CdHgS2 (space group P-4m2)
functional: PET-OMAD-S (machine-learned potential)
G$_H$: 15.78 GPa
Hill Young's modulus E$_H$: 43.48 GPa
ΔH$_{mix}$ relative to HgS (F$\bar{4}$3m) and CdS (F$\bar{4}$3m): 2.903 meV atom⁻¹
Poisson's ratio (Voigt–Reuss–Hill average): 0.378
isotropic aggregate V$_P$: 3.583 km/s
aggregate shear-wave velocity V$_S$: 1.588 km/s